Calculated properties

Within HSE06 (relaxed in HSE06), hydrogen interstitial defect in a-In-Si-O, In/Si = 5/1 (simulation cell of 155 atoms, sample ID 1) (remark: a learned potential made the glass; not checked against measurements; the RPA puts such levels lower in energy) is found to have a transition level below conduction band (+1/-1, between each charge's most stable site, counting only the hydride at -1) of -0.88 eV and a transition level below conduction band (+1/-1, between each charge's most stable site) of -0.63 eV. oxygen interstitial defect in a-Ga-Zn-O, Ga/Zn = 2/1 (site whose charge-0 minimum is a peroxide ion, with neighbours Ga (1.96 Å), Zn (2.02 Å) for one O and Zn (1.98 Å), Ga (1.98 Å) for its partner O) was studied in HISS (remark: a learned potential made the glass; not checked against measurements, and a related check on crystals missed; one site in one model; includes a lasting rearrangement of the glass), where its transition level below conduction band (0/-2) equals 2.02 eV and its transition level above valence band (0/-2) equals 2.06 eV. Within HSE06, H interstitial in 1:1:1 (In:Sn:Zn) amorphous In-Sn-Zn oxide (avg. over sites) (remark: a learned potential made the glass; not checked against measurements; the RPA puts such levels lower in energy; some of its traps are shallow in r2SCAN, and may ionise in a larger cell) is found to have a transition level below conduction band (+1/-1) of -0.91 eV and a transition level below conduction band (+1/-1, after any downhill hop at each charge) of -0.94 eV. H_i in a-InGaSnZnO (In:Ga:Sn:Zn = 2:1:1:2) (simulation cell of 145 atoms, sample ID 1) was studied in r2SCAN (remark: a learned potential made the glass; not checked against measurements; the RPA puts such levels lower in energy), where its transition level below conduction band (+1/-1, between each charge's most stable site, counting only the hydride at -1) equals -1.30 eV. Within r2SCAN, Cl on O's site in amorphous In-Zn oxide (In:Zn = 2:1) (at an O site originally bonded to Zn at 1.87 Å, In at 2.04 Å, Zn at 2.05 Å) (remark: a learned potential made the glass; not checked against measurements; one site in one model; one of its charges may have a lower form; includes a lasting rearrangement of the glass; in a larger cell the conduction band may take its electrons) is found to have a transition level below conduction band (+1/-1) of -1.26 eV. interstitial H in amorphous In-Si oxide (In:Si = 14:1) (152-atom sample no. 3) was studied in HSE06 (remark: a learned potential made the glass; not checked against measurements; the RPA puts such levels lower in energy; the trap may ionise in a larger cell), where its transition level below conduction band (+1/-1, between each charge's most stable site) equals -0.91 eV. Within HSE06, F-doped amorphous In-Zn-O (one F_O, In:Zn = 1:3) (O site originally coordinated by three Zn at 1.95, 2.00 and 2.03 Å and one In at 2.05 Å) (remark: a learned potential made the glass; not checked against measurements; one site in one model; one of its charges may have a lower form; includes a lasting rearrangement of the glass) is found to have a transition level below conduction band (+1/-1) of -1.61 eV. Within HSE06 (relaxed in HSE06), O interstitial in 2:1:2 (In:Ga:Zn) amorphous In-Ga-Zn oxide (at a site where it rests at charge 0 as a peroxide ion, with O bonded to Zn at 1.99 Å, Zn at 2.05 Å, and O bonded to Ga at 2.10 Å, In at 2.24 Å, Zn at 2.25 Å) (remark: a learned potential made the glass; not checked against measurements, and a related check on crystals missed; the RPA puts such levels lower in energy; one site in one model) is found to have a transition level below conduction band (0/-2) of 0.88 eV. The point defect P$_{Nb}$ in ζ-Nb$_2$O$_5$ was studied in HSE06 (remark: a charge may not be stable; the host's gap is unsure), where its transition level below conduction band (0/-2) equals 0.20 eV. Interstitial Co in Si2ON2 (space group Cmc21) was studied in HSE06 (remark: a lower state may be missing; less sure for a partly filled d or f shell; a charge may not be stable; the carriers may be the host's own; the host's gap may be too narrow; this method missed its lab check), where its transition level below conduction band (-2/-3) equals 0.10 eV. Within HSE06 (relaxed in HSE06), O interstitial in 1:4:1 (In:Ga:Zn) amorphous In-Ga-Zn oxide (where, in charge state 0, a peroxide bond joins an O lying 1.92 and 1.95 Å from two Ga atoms to an O lying 2.03 Å from Ga and 2.06 Å from Zn) (remark: a learned potential made the glass; not checked against measurements, and a related check on crystals missed; the RPA puts such levels lower in energy; one site in one model; includes a lasting rearrangement of the glass) is found to have a transition level below conduction band (0/-2) of 1.23 eV. Within HSE06, the point defect Cu$_{i}$ in alpha-quartz GeO$_2$ (remark: a lower state may be missing; a less sure level; may be too deep; less sure for a partly filled d or f shell; the host's gap may be too narrow; this method missed its lab check) is found to have a transition level below conduction band (+1/0) of 0.04 eV.